HSE06 + spin-orbit coupling run on SrGaSn (P63/mmc), electrons finished: Seebeck coefficient α for a doping density of 1e+18/cm³ at 300 K = -5 uV/K, Seebeck coefficient α for a doping density of 1e+19/cm³ at 300 K = -5 uV/K, Seebeck coefficient α for a doping density of 1e+20/cm³ at 300 K = -7 uV/K, Seebeck coefficient α for a doping density of 1e+21/cm³ at 300 K = -15 uV/K
HSE06 + spin-orbit coupling run on CaAl2O4-II, p-type carriers (remark: The holes are so heavy that they may hop rather than move in bands, which the calculation assumes) finished: Seebeck coefficient α for a doping density of 1e+18/cm³ at 300 K = 775 uV/K, Seebeck coefficient α for a doping density of 1e+19/cm³ at 300 K = 576 uV/K, Seebeck coefficient α for a doping density of 1e+20/cm³ at 300 K = 377 uV/K, Seebeck coefficient α for a doping density of 1e+21/cm³ at 300 K = 172 uV/K
r2SCAN + spin-orbit coupling run on Mg2CdTe3 (No. 9), p-type carriers finished: Seebeck coefficient α for a doping density of 1e+18/cm³ at 300 K = 527 uV/K, Seebeck coefficient α for a doping density of 1e+19/cm³ at 300 K = 331 uV/K, Seebeck coefficient α for a doping density of 1e+20/cm³ at 300 K = 150 uV/K, Seebeck coefficient α for a doping density of 1e+21/cm³ at 300 K = 45 uV/K
r2SCAN + spin-orbit coupling run on Mg5Pd10Si16 (F-43m), holes (remark: The undoped crystal's own electrons and holes change the coefficient by 10 μV/K or more up to 10²¹ per cm³ at 300 K, up to 10²¹ at 600 K and up to 10²¹ at 900 K, and the second set's often at heavier doping and lower temperature too. Those values, of which some even have their sign reversed, hang on the overlap, and on giving electrons and holes the same relaxation time. HSE06 gives these bands no gap) finished: Seebeck coefficient α for a doping density of 1e+18/cm³ at 300 K = -73 uV/K, Seebeck coefficient α for a doping density of 1e+19/cm³ at 300 K = -73 uV/K, Seebeck coefficient α for a doping density of 1e+20/cm³ at 300 K = -70 uV/K, Seebeck coefficient α for a doping density of 1e+21/cm³ at 300 K = 51 uV/K
HSE06 + spin-orbit coupling run on LiInRh4O8 (No. 216), p-type carriers finished: Seebeck coefficient α for a doping density of 1e+18/cm³ at 300 K = 763 uV/K, Seebeck coefficient α for a doping density of 1e+19/cm³ at 300 K = 564 uV/K, Seebeck coefficient α for a doping density of 1e+20/cm³ at 300 K = 367 uV/K, Seebeck coefficient α for a doping density of 1e+21/cm³ at 300 K = 181 uV/K
r2SCAN + spin-orbit coupling run on AuGeP (No. 5), n-type conduction (remark: The undoped crystal's own electrons and holes change the coefficient by 10 μV/K or more up to 10¹⁸ per cm³ at 600 K and up to 10¹⁹ at 900 K, and the second set's often at heavier doping and lower temperature too. Those values, of which some even have their sign reversed, hang on the gap, and on giving electrons and holes the same relaxation time. r2SCAN usually makes a gap too narrow. HSE06 gives these bands a gap of 0.57 eV) finished: Seebeck coefficient α for a doping density of 1e+18/cm³ at 300 K = -364 uV/K, Seebeck coefficient α for a doping density of 1e+19/cm³ at 300 K = -189 uV/K, Seebeck coefficient α for a doping density of 1e+20/cm³ at 300 K = -86 uV/K, Seebeck coefficient α for a doping density of 1e+21/cm³ at 300 K = -55 uV/K
r2SCAN + spin-orbit coupling run on Al2Se2S (No. 44), p-type carriers finished: Seebeck coefficient α for a doping density of 1e+18/cm³ at 300 K = 589 uV/K, Seebeck coefficient α for a doping density of 1e+19/cm³ at 300 K = 392 uV/K, Seebeck coefficient α for a doping density of 1e+20/cm³ at 300 K = 204 uV/K, Seebeck coefficient α for a doping density of 1e+21/cm³ at 300 K = 62 uV/K
r2SCAN + spin-orbit coupling run on Tm2O2(CN2) (No. 164), p-type carriers finished: Seebeck coefficient α for a doping density of 1e+18/cm³ at 300 K = 721 uV/K, Seebeck coefficient α for a doping density of 1e+19/cm³ at 300 K = 523 uV/K, Seebeck coefficient α for a doping density of 1e+20/cm³ at 300 K = 324 uV/K, Seebeck coefficient α for a doping density of 1e+21/cm³ at 300 K = 135 uV/K
HSE06 + spin-orbit coupling run on KBiO2 (No. 15), p-type carriers finished: Seebeck coefficient α for a doping density of 1e+18/cm³ at 300 K = 576 uV/K, Seebeck coefficient α for a doping density of 1e+19/cm³ at 300 K = 379 uV/K, Seebeck coefficient α for a doping density of 1e+20/cm³ at 300 K = 191 uV/K, Seebeck coefficient α for a doping density of 1e+21/cm³ at 300 K = 67 uV/K
r2SCAN + spin-orbit coupling run on Rb2PbO3 (No. 36), n-type conduction finished: Seebeck coefficient α for a doping density of 1e+18/cm³ at 300 K = -404 uV/K, Seebeck coefficient α for a doping density of 1e+19/cm³ at 300 K = -214 uV/K, Seebeck coefficient α for a doping density of 1e+20/cm³ at 300 K = -70 uV/K
r2SCAN + spin-orbit coupling run on K2Pt(IO3)6 (No. 148), p-type carriers (remark: The holes are so heavy that they may hop rather than move in bands, which the calculation assumes) finished: Seebeck coefficient α for a doping density of 1e+18/cm³ at 300 K = 694 uV/K, Seebeck coefficient α for a doping density of 1e+19/cm³ at 300 K = 495 uV/K, Seebeck coefficient α for a doping density of 1e+20/cm³ at 300 K = 298 uV/K, Seebeck coefficient α for a doping density of 1e+21/cm³ at 300 K = 105 uV/K
r2SCAN + spin-orbit coupling run on CdGeN2 (No. 122), n-type conduction finished: Seebeck coefficient α for a doping density of 1e+18/cm³ at 300 K = -249 uV/K, Seebeck coefficient α for a doping density of 1e+19/cm³ at 300 K = -91 uV/K, Seebeck coefficient α for a doping density of 1e+20/cm³ at 300 K = -25 uV/K
r2SCAN + spin-orbit coupling run on CsS3 (No. 2), n-type conduction finished: Seebeck coefficient α for a doping density of 1e+18/cm³ at 300 K = -605 uV/K, Seebeck coefficient α for a doping density of 1e+19/cm³ at 300 K = -406 uV/K, Seebeck coefficient α for a doping density of 1e+20/cm³ at 300 K = -210 uV/K, Seebeck coefficient α for a doping density of 1e+21/cm³ at 300 K = -44 uV/K
HSE06 + spin-orbit coupling run on Sr5Bi3F (I4/mcm), electrons finished: Seebeck coefficient α for a doping density of 1e+18/cm³ at 300 K = -88 uV/K, Seebeck coefficient α for a doping density of 1e+19/cm³ at 300 K = -70 uV/K, Seebeck coefficient α for a doping density of 1e+20/cm³ at 300 K = -58 uV/K
HSE06 + spin-orbit coupling run on L12 YAl3 (Pm-3m), electrons finished: Seebeck coefficient α for a doping density of 1e+18/cm³ at 300 K = 1 uV/K, Seebeck coefficient α for a doping density of 1e+19/cm³ at 300 K = 1 uV/K, Seebeck coefficient α for a doping density of 1e+20/cm³ at 300 K = 1 uV/K, Seebeck coefficient α for a doping density of 1e+21/cm³ at 300 K = 1 uV/K
HSE06 + spin-orbit coupling run on Sb2Te2S (No. 166), p-type carriers finished: Seebeck coefficient α for a doping density of 1e+18/cm³ at 300 K = 185 uV/K, Seebeck coefficient α for a doping density of 1e+19/cm³ at 300 K = 88 uV/K, Seebeck coefficient α for a doping density of 1e+20/cm³ at 300 K = 91 uV/K